Calculated properties

Within SevenNet-l3i5 (machine-learned potential), monoclinic NaCu3ZrTeSeS2 [Cm] (remark: doubtful: the cell and its end members may not have kept one structure) is found to have an energy of mixing from NaCu3ZrSe2S2 and NaCu3ZrTe2S2 in the Cmm2 structure of -6.749 meV/atom.